Simulation summary

## titanium(IV) oxide-II(100) surface, 6.8 Å thick film
PBE results
EA: 5.32 eV
experiment: TiO2 (rutile, P42/mnm): electron affinity = 4 eV (single crystal, derived from Au barrier height, assuming effective mass 9 m0, Au Schottky barrier)

## monoclinic ZnWO$_4$ (zinc tungsten oxide) [P2/c], (010) surface, 5.8 Å thick film
vdW-DF-cx results
surface energy: 0.64 J m⁻²

## monoclinic AgAl$_5$ [C2/m]
PBE results
a-axis lattice constant: 14.88 Å
b-axis lattice constant: 2.904 Å
lattice parameter c: 4.908 Å
density: 4.018 g/cc
average nearest-neighbour interatomic distance: 2.837 Å
β angle of the conventional unit cell: 108.9 degrees

## orthorhombic CaCu$_2$O$_3$ [Pmmn]
r²SCAN results
average DOS within approximately ±0.4 eV of the Fermi level: 0.291 states/eV per atom

## orthorhombic NbSi$_4$Ti [F222]
r2SCAN+rVV10 results
average DOS within approximately ±0.2 eV of the Fermi level: 0.247 states/eV per atom

## alpha-cristobalite silicon(IV) oxide(001) surface, 5.3 Å thick film
PBE results
surface energy: 1.91 J m⁻²
experiment: SiO2 (phase not stated): mean surface energy = 0.3 J/m²

## trigonal As$_2$CaZn$_2$(11$\bar{2}$0) surface [P$\bar{3}$m1], 8.4 Å thick film
revPBE+D3(BJ) results
EA: 2.71 eV

## trigonal AlGa$_2$PSb$_2$(11$\bar{2}$0) surface [P3m1], 6.3 Å thick film
PBE results
EA: 4.71 eV